{"compound": "a-Al2O3 with a surface OH coverage of 7.2 per nm²", "system": "reaction O-H* + Ru(tmm)(CO)3 → O-Ru(CO)3(tmm·H)* (Ru(tmm)(CO)3 = tricarbonyl(trimethylenemethane)ruthenium) at a full inhibitor layer of acetic acid (bound by AcOH + OH* → C2H3O2* + H2O; 5.4 per nm²), less one molecule per cell,, surface cell area 1.11 nm²", "method": "optB88-vdW//r2SCAN+rVV10", "remark": "not checked against measurements; one patch of a glass that a learned potential made; the reference layer relaxed to a lower form; the slab has a lower form", "ΔE‡ relative to the separated reactants [eV]": 1.08, "activation energy from the adsorbed state [eV]": 1.85, "change in transition-state energy due to the inhibitor (inhibited − uninhibited, most favorable site on each) [eV]": 0.69, "adsorbed-product state energy with respect to the isolated reactants [eV]": 0.60}
{"compound": "α-cristobalite SiO2(101) with 4.9 single silanols per nm²", "system": "reaction O-SiH3* + NH2 → O-SiH2* + NH3 (hydrogen abstraction by a radical; following O-H* + SiH3(NiPr2) → O-SiH3* + HNiPr2; the grafted Si is bonded to one O of the surface), 1.63 nm² cell", "method": "transition-state theory on HSE06-D3(BJ)//r2SCAN+rVV10 with a CCSD(T) cluster correction", "remark": "not checked against measurements; depends by tenths of an eV on whether the radical is hydrogen-bonded; depends on whether the radical takes a hydrogen bond", "log10(r/s⁻¹) per free site from the gas at 1 Torr and 100 °C": 1.6, "log10(r/s⁻¹) per free site from the gas at 1 Torr and 200 °C": 1.6, "log10(r/s⁻¹) per free site from the gas at 1 Torr and 300 °C": 1.7, "log10(r/s⁻¹) per free site from the gas at 1 Torr and 400 °C": 1.8, "common logarithm of the rate coefficient in s⁻¹ for reaction from the adsorbed state at T = 100 °C": 5.8, "common logarithm of the rate coefficient in s⁻¹ for reaction from the adsorbed state at T = 200 °C": 6.9}
{"compound": "beta-silicon nitride", "system": "Sb-on-Si substitution, charge 0, spin 1/2, about Cs symmetry, nucleus: N with 3 Si at 1.75 Å, 2.92 Å from the atom with the most spin", "method": "r2SCAN on HSE06 geometries", "remark": "this charge is never the stable one; in a test radical the isotropic part was over 25% off the all-electron value", "isotropic part of the nitrogen-14 hyperfine tensor [MHz]": 8.65, "axial part b of the ¹⁴N hyperfine interaction (A∥ = a_iso + 2b) [MHz]": 1.67}
{"compound": "Mo2N(001) slab (β phase, Mo/N termination) with PF3 adsorbed", "method": "r2SCAN+rVV10//rev-vdW-DF2", "remark": "the same calculation in rev-vdW-DF2 missed its lab check on binding energies; some starts fell apart, so it may be short-lived", "harmonic-oscillator adsorption free energy at 10 Pa, 200 °C [eV]": -0.58, "harmonic-oscillator adsorption free energy at 10 Pa, 300 °C [eV]": -0.33, "harmonic-oscillator adsorption free energy at 10 Pa, 400 °C [eV]": -0.08}